## In0.875Ga0.125As/Al0.625Ga0.375As0.5Sb0.5 on In0.375Al0.625As(110)
HSE06 with spin–orbit coupling results
electron barrier from the first layer into the second: 0.897 eV
hole barrier from the first layer into the second: 0.0246 eV
calculated first layer's gap: 0.418 eV
calculated second layer's gap: 1.34 eV

## 36H-SiC in No. 156
r2SCAN meta-GGA results
shear modulus: 203 GPa
Young's modulus: 469 GPa
measured: SiC (phase not stated): shear modulus = 190 GPa (typical value); SiC (phase not stated, 4-layer polytype): Young's modulus = 428 GPa (ceramic, 298 K, densified with 1.65 wt% Al at 2200 C, mixed 4H/6H/15R polytypes)

## phosphorene on MoTeS
HSE06 with r²SCAN's spin-orbit shift results
calculated lower sheet's gap: 1.49 eV
calculated upper sheet's gap: 1.55 eV

## Fm-3m Pt (111)/Fddd TiGe2 (001) interface, coincidence cell 3
r²SCAN+rVV10 results
work of separation: 4.78 J/m²
shortest distance across: 2.51 Å
contact potential: 1.84 eV

## Fm-3m Al (100)/Cmcm SnSe (010) interface
r²SCAN+rVV10 results
shortest distance across: 2.94 Å
interface dipole: 0.219 eV

## Pnma TlAgTe (100) on a P-3m1 AgScSe2 (10-12) substrate
r²SCAN+rVV10 with HSE06 band edges results
valence offset (film less substrate): 0.00419 eV
conduction offset (film less substrate): -0.467 eV

## P63mc AlN(10-10) on R-3m CuGaO2(11-20)
r²SCAN+rVV10 results
work of separation: 3.16 J/m²
shortest distance across: 1.82 Å
interface dipole: 0.942 eV

## GaN/AlN heterojunction, strained to Al0.3125Ga0.6875N (0001)
HSE06 with spin–orbit coupling results
remark: this method failed a lab check: barrier for holes
hole barrier from the first layer into the second: 0.602 eV
measured: the interface of AlN with GaN (wurtzite): valence band offset = 0.8 eV (GaN's edge is the higher, film, (0001) face, x-ray photoemission spectroscopy)

## P4_2/mnm MgF2 (101)/I4/mmm Bi2O2Se (112) interface, coincidence cell 2
r²SCAN+rVV10 results
work of separation: 0.286 J/m²
shortest distance across: 2.72 Å
interface dipole: 0.238 eV

## F-43m InP (110) on a Pnnm RuSb2 (010) substrate
r²SCAN+rVV10 with HSE06 band edges results
valence offset (film less substrate): -0.231 eV
conduction offset (film less substrate): 0.629 eV

## In0.25Ga0.75As0.125Sb0.875/AlAsSb (62.5% Sb) heterojunction, strained to GaSb (001)
HSE06 with spin–orbit coupling results
electron barrier from the first layer into the second: 0.421 eV
hole barrier from the first layer into the second: 0.544 eV
calculated first layer's gap: 0.361 eV
calculated second layer's gap: 1.33 eV

## Tl3Ga5O12 in No. 7
an estimate of the branch point (r²SCAN+rVV10) results
height of the branch point above the valence-band top: 2.58 eV

## Pnma PtSi (101)/I4/mcm CuAl2 (110) interface
r²SCAN+rVV10 results
work of separation: 2.66 J/m²
shortest distance across: 2.45 Å
contact potential: 0.550 eV

## P-6m2 WC (10-11)/Pnma Ni2Si (100) interface
r²SCAN+rVV10 results
work of separation: 4.56 J/m²
shortest distance across: 1.90 Å
contact potential: -0.645 eV

## Fm-3m Rh (100)/Pm-3m TbMg (100) interface, coincidence cell 2
r²SCAN+rVV10 results
work of separation: 4.68 J/m²
shortest distance across: 2.77 Å
contact potential: 2.28 eV

## Fm-3m TiN (100)/R-3 BaSnF6 (11-20) interface
r²SCAN+rVV10 results
shortest distance across: 1.94 Å
interface dipole: -1.56 eV

## SiGe (84.375% Ge)/SiGe (62.5% Ge) heterojunction, strained to Si0.25Ge0.75 (001)
HSE06 with spin–orbit coupling results
electron barrier from the first layer into the second: -0.205 eV
hole barrier from the first layer into the second: 0.175 eV
calculated first layer's gap: 0.899 eV
calculated second layer's gap: 0.869 eV

## P-3m1 La2O3 (0001) on a P6_3/m Sr3GaN3 (0001) substrate
r²SCAN+rVV10 with HSE06 band edges results
valence offset (film less substrate): -1.79 eV
conduction offset (film less substrate): 2.06 eV

## Imma Zn2SnO4 (010) [spinel (110)] on a P4/nmm LaCuOSe (100) substrate
r²SCAN+rVV10 with HSE06 band edges results
valence offset (film less substrate): -1.86 eV
conduction offset (film less substrate): -1.67 eV

## P6/mmm LaCu2 (10-11)/Fm-3m Cu (110) interface, coincidence cell 3
r²SCAN+rVV10 results
work of separation: 2.60 J/m²
shortest distance across: 2.36 Å
contact potential: -1.47 eV

## In0.25Ga0.75As0.6875Sb0.3125/In0.3125Ga0.6875As0.5Sb0.5 heterojunction, strained to InP (001)
HSE06 with spin–orbit coupling results
electron barrier from the first layer into the second: 0.117 eV
hole barrier from the first layer into the second: -0.198 eV
calculated first layer's gap: 0.550 eV
calculated second layer's gap: 0.469 eV

## 4H-SiC channel with an a-Al2Ti2O7 dielectric
r2SCAN meta-GGA results
remark: a learned potential made the glass
insulator density: 3.14 g/cm³
insulator's optical permittivity: 3.65

## Fm-3m Pt (111)/C2/c Nb2O5 (100) interface
r²SCAN+rVV10 results
remark: this method failed a lab check: work of separation
work of separation: 1.25 J/m²

## P6_3/mmc Ru (10-10)/I4/mmm Ba2PbO4 (001) interface
r²SCAN+rVV10 results
shortest distance across: 1.92 Å
interface dipole: 2.63 eV

## In0.375Ga0.625As0.0625Sb0.9375/In0.1875Al0.125Ga0.6875Sb heterojunction, strained to In0.125Al0.875Sb (001)
HSE06 with spin–orbit coupling results
electron barrier from the first layer into the second: 0.220 eV
hole barrier from the first layer into the second: 0.0602 eV
calculated first layer's gap: 0.246 eV
calculated second layer's gap: 0.526 eV

## Fm-3m PbSe(111) on R-3m Bi2Te2S(0001)
r²SCAN+rVV10 with HSE06 band edges results
valence offset (film less substrate): 1.14 eV
conduction offset (film less substrate): 1.22 eV

## PbZn8Sn3O16 in P2
r2SCAN meta-GGA results
magnetic moment: 0.00 μB per atom

## V5CuB6 in Amm2
r2SCAN meta-GGA results
lowest plasma frequency of any direction: 1.94 eV
highest plasma frequency of any direction: 4.04 eV
plasma frequency along a: 4.04 eV
plasma frequency along b: 3.48 eV
plasma frequency along c: 1.94 eV
root-mean-square Fermi velocity: 2.75 10⁵ m/s

## Fm-3m LiCl (100)/Fm-3m SrO (100) interface
r²SCAN+rVV10 results
work of separation: 0.742 J/m²
shortest distance across: 2.31 Å
interface dipole: 2.72 eV

## Fm-3m Au (111)/Fm-3m RbI (100) interface
r²SCAN+rVV10 results
remark: this method failed a lab check: work of separation
work of separation: 0.458 J/m²

## Pm-3m BaMoO3 (100)/Fm-3m Au (110) interface, coincidence cell 4
r²SCAN+rVV10 results
work of separation: 1.40 J/m²
shortest distance across: 3.28 Å
contact potential: -3.42 eV

## CuZn (110) contact to single-layer InSe
r²SCAN+rVV10 results
unrelaxed work of separation: 0.470 J/m²
spacing: 2.67 Å
work function of the contact: 4.88 eV
change of vacuum level on adding the sheet: -0.463 eV